Calculated properties

DFT-r2SCAN gives CaTi2Pt2 [I4/mmm, No. 139] (lattice fixed to that of CaZr2Pt2) a mean density of states in a window of roughly ±0.2 eV centred on E_F of 0.646 states/eV per atom.
DFT-r2SCAN predicts that ZrCu5 [P6/mmm, No. 191] has a mean density of states in a window of roughly ±0.2 eV centred on E_F of 0.823 states/eV per atom, an orientationally averaged unscreened plasma frequency of 4.601 eV, an ab-plane unscreened plasma frequency of 4.246 eV, a ħω_p,c of 5.239 eV, a (ρλ)_avg over directions of 8.639 10⁻¹⁶ Ω m² and a ρ_0λ within the basal plane of 9.761 10⁻¹⁶ Ω m².